Simulation summary

Formula & Space group & Method & E$_{surf}$ [J m⁻²] \\
\hline
Ge1 Mg2 Pd2 Te1 (101) surface & P-4m2, no. 115 & r2SCAN+rVV10 & 0.98 \\
B1 F4 N1 O1 (101) surface & P2$_{1}$2$_{1}$2$_{1}$, no. 19 & r2SCAN+rVV10 & 0.25 \\
La2 Li2 O8 Pd1 Pt3 (211) surface & Pmm2, no. 25 & r²SCAN & 1.15 \\
Bi1 La1 Sn1 (010) surface & Cmcm, no. 63 & r²SCAN & 0.87 \\